DFT results

* Ca2SnSe2S2 in Pbam: DFT-PBEsol VRH shear modulus G 28.81 GPa, isotropic Young's modulus in the Voigt–Reuss–Hill (VRH) scheme 73.14 GPa, frequency of the highest optical mode at Γ in the computed cell 291.1 cm⁻¹, mixing energy relative to Ca2SnS4 and Ca2SnSe4 in the Pbam structure -22.77 meV atom⁻¹, Poisson's ratio (Voigt–Reuss–Hill average) 0.269, polycrystalline longitudinal sound velocity 4.665 km/s
* YTa2Si2C in P4/mmm: SevenNet-l3i5 (machine-learned potential) VRH shear modulus G 39.52 GPa, isotropic Young's modulus in the Voigt–Reuss–Hill (VRH) scheme 107.8 GPa, elastic stiffness constant C11 285.5 GPa, elastic stiffness constant C12 27.10 GPa, elastic stiffness constant C13 94.44 GPa, elastic stiffness constant C33 184.1 GPa
* BeIn2SiN4 in I-42m: PET-OMAD-S (machine-learned potential) VRH shear modulus G 80.35 GPa, isotropic Young's modulus in the Voigt–Reuss–Hill (VRH) scheme 207.3 GPa, elastic stiffness constant C11 239.8 GPa, elastic stiffness constant C12 109.3 GPa, elastic stiffness constant C13 136.5 GPa, elastic stiffness constant C33 239.5 GPa
* K2AlH5 in P4/mmm: PET-OMAD-S (machine-learned potential) VRH shear modulus G 15.07 GPa, isotropic Young's modulus in the Voigt–Reuss–Hill (VRH) scheme 35.88 GPa, elastic stiffness constant C11 39.42 GPa, elastic stiffness constant C12 1.00 GPa, elastic stiffness constant C13 9.61 GPa, elastic stiffness constant C33 62.21 GPa
* BaSrGe4P4 in P2/m: rVV10 VRH shear modulus G 32.13 GPa, isotropic Young's modulus in the Voigt–Reuss–Hill (VRH) scheme 77.67 GPa, mixing energy relative to SrGe2P2 and BaGe2P2 in the R-3m structure 2.656 meV atom⁻¹, Poisson's ratio (Voigt–Reuss–Hill average) 0.209
* MoWSe2Te2 in P-6m2: r²SCAN+rVV10 VRH shear modulus G 33.86 GPa, isotropic Young's modulus in the Voigt–Reuss–Hill (VRH) scheme 81.43 GPa, elastic stiffness constant C11 164.5 GPa, elastic stiffness constant C12 36.44 GPa, elastic stiffness constant C13 11.21 GPa
* Mo2RhCu in Pmmm: PET-OMAD-S (machine-learned potential) VRH shear modulus G 84.11 GPa, isotropic Young's modulus in the Voigt–Reuss–Hill (VRH) scheme 225.7 GPa, Poisson's ratio (Voigt–Reuss–Hill average) 0.342, polycrystalline longitudinal sound velocity 5.699 km/s, polycrystalline shear wave velocity 2.793 km/s, Debye temperature Θ_D from the average sound velocity 389.4 K
* K2NaLiS2 in P-4m2: DFT-PBEsol VRH shear modulus G 15.05 GPa, isotropic Young's modulus in the Voigt–Reuss–Hill (VRH) scheme 38.36 GPa, elastic stiffness constant C11 50.82 GPa, elastic stiffness constant C12 13.26 GPa, elastic stiffness constant C13 20.85 GPa
* Cd4S2SeTe in I-42m: PET-MAD-S 1.6 (machine-learned potential) VRH shear modulus G 14.51 GPa, isotropic Young's modulus in the Voigt–Reuss–Hill (VRH) scheme 39.69 GPa, elastic stiffness constant C11 61.38 GPa, elastic stiffness constant C12 44.43 GPa, elastic stiffness constant C13 44.64 GPa, elastic stiffness constant C33 59.93 GPa
* SrCaSb in I4/mmm: BEEF-vdW VRH shear modulus G 24.12 GPa, isotropic Young's modulus in the Voigt–Reuss–Hill (VRH) scheme 57.37 GPa, elastic stiffness constant C11 56.70 GPa, elastic stiffness constant C12 17.51 GPa, elastic stiffness constant C13 13.50 GPa
* V3W2 in R-3m: PET-OMAD-S (machine-learned potential) VRH shear modulus G 49.14 GPa, isotropic Young's modulus in the Voigt–Reuss–Hill (VRH) scheme 137.0 GPa, elastic stiffness constant C11 276.9 GPa, elastic stiffness constant C12 179.7 GPa, elastic stiffness constant C13 189.3 GPa, elastic stiffness constant C33 266.1 GPa
* Ba2CaH6 in Fm-3m: PET-OMAD-S+D3(BJ) (machine-learned potential) VRH shear modulus G 18.29 GPa, isotropic Young's modulus in the Voigt–Reuss–Hill (VRH) scheme 45.40 GPa, elastic stiffness constant C11 62.70 GPa, elastic stiffness constant C12 12.54 GPa, elastic stiffness constant C44 14.77 GPa, Poisson's ratio (Voigt–Reuss–Hill average) 0.241
* Hf2SnTiO8 in Cmm2: SevenNet-0 (machine-learned potential) VRH shear modulus G 90.82 GPa, isotropic Young's modulus in the Voigt–Reuss–Hill (VRH) scheme 235.8 GPa, Poisson's ratio (Voigt–Reuss–Hill average) 0.298, polycrystalline longitudinal sound velocity 6.533 km/s, polycrystalline shear wave velocity 3.503 km/s, Debye temperature Θ_D from the average sound velocity 506.2 K
* ZrNi2Ge in P63/mmc: MACE-MPA-0 (machine-learned potential) VRH shear modulus G 81.56 GPa, isotropic Young's modulus in the Voigt–Reuss–Hill (VRH) scheme 210.8 GPa, elastic stiffness constant C11 286.6 GPa, elastic stiffness constant C12 143.7 GPa, elastic stiffness constant C13 89.77 GPa, elastic stiffness constant C33 304.2 GPa
* AlTiSiN in P63mc: MACE-MPA-0 (machine-learned potential) (remark: doubtful: it relaxed to a cell whose proportions differ from the given one's by over 8%) VRH shear modulus G 33.36 GPa, isotropic Young's modulus in the Voigt–Reuss–Hill (VRH) scheme 93.28 GPa, elastic stiffness constant C11 240.1 GPa, elastic stiffness constant C12 133.9 GPa, elastic stiffness constant C13 91.39 GPa, elastic stiffness constant C33 261.8 GPa
* TaRhZn2 in P4mm: PET-OMat-S (machine-learned potential) VRH shear modulus G 46.53 GPa, isotropic Young's modulus in the Voigt–Reuss–Hill (VRH) scheme 124.4 GPa, elastic stiffness constant C11 175.2 GPa, elastic stiffness constant C12 97.85 GPa, elastic stiffness constant C13 116.3 GPa, elastic stiffness constant C33 138.3 GPa
* LiGeNO in R3m: SevenNet-l3i5 (machine-learned potential) VRH shear modulus G 52.35 GPa, isotropic Young's modulus in the Voigt–Reuss–Hill (VRH) scheme 132.6 GPa, elastic stiffness constant C11 252.6 GPa, elastic stiffness constant C12 87.16 GPa, elastic stiffness constant C13 29.46 GPa, elastic stiffness constant C33 125.4 GPa
* SrZn2PbTeSe3 in Pm: DFT-PBEsol VRH shear modulus G 18.07 GPa, isotropic Young's modulus in the Voigt–Reuss–Hill (VRH) scheme 47.60 GPa, Poisson's ratio (Voigt–Reuss–Hill average) 0.317, polycrystalline longitudinal sound velocity 3.390 km/s, polycrystalline shear wave velocity 1.755 km/s
* Ga4AlP4As in I-4m2: GFN1-xTB (tight binding) VRH shear modulus G 36.66 GPa, isotropic Young's modulus in the Voigt–Reuss–Hill (VRH) scheme 92.94 GPa, elastic stiffness constant C11 122.0 GPa, elastic stiffness constant C12 28.50 GPa, elastic stiffness constant C13 49.55 GPa, elastic stiffness constant C33 100.3 GPa
* RbCsI2S6 in Pm: DFT-PBEsol VRH shear modulus G 9.04 GPa, isotropic Young's modulus in the Voigt–Reuss–Hill (VRH) scheme 22.27 GPa, Poisson's ratio (Voigt–Reuss–Hill average) 0.232, polycrystalline longitudinal sound velocity 2.645 km/s, polycrystalline shear wave velocity 1.563 km/s
* AgHfSb in P4/nmm: PET-OMat-S (machine-learned potential) (remark: doubtful: it relaxed to a cell whose proportions differ from the given one's by over 8%) VRH shear modulus G 19.46 GPa, isotropic Young's modulus in the Voigt–Reuss–Hill (VRH) scheme 53.36 GPa, elastic stiffness constant C11 88.01 GPa, elastic stiffness constant C12 49.48 GPa, elastic stiffness constant C13 56.00 GPa, elastic stiffness constant C33 137.0 GPa
* Ga9NAs8 in P31m: DFT-PBEsol VRH shear modulus G 43.41 GPa, isotropic Young's modulus in the Voigt–Reuss–Hill (VRH) scheme 109.1 GPa, elastic stiffness constant C11 139.7 GPa, elastic stiffness constant C12 46.22 GPa, elastic stiffness constant C13 37.53 GPa, elastic stiffness constant C33 151.7 GPa
* In2Ga3As4P in Cm: DFT-PBEsol VRH shear modulus G 36.43 GPa, isotropic Young's modulus in the Voigt–Reuss–Hill (VRH) scheme 92.12 GPa, frequency of the highest optical mode at Γ in the computed cell 342.7 cm⁻¹, mixing energy relative to Ga5As4P and In5As4P in the Imm2 structure 15.81 meV atom⁻¹, Poisson's ratio (Voigt–Reuss–Hill average) 0.264, Vickers hardness (empirical model) 5.501 GPa
* Ca2CdAl7 in P4mm: PET-OMAD-S (machine-learned potential) VRH shear modulus G 23.44 GPa, isotropic Young's modulus in the Voigt–Reuss–Hill (VRH) scheme 61.65 GPa, elastic stiffness constant C11 75.37 GPa, elastic stiffness constant C12 44.09 GPa, elastic stiffness constant C13 38.14 GPa, elastic stiffness constant C33 115.4 GPa